Calculated properties

formula, space group, method, shear modulus μ [GPa], modulus of elasticity in tension [GPa]
Pt2W, "Immm, no. 71", r2SCAN meta-GGA, 148, 384
MgCdSeS, P3m1, r2SCAN meta-GGA, 17, 47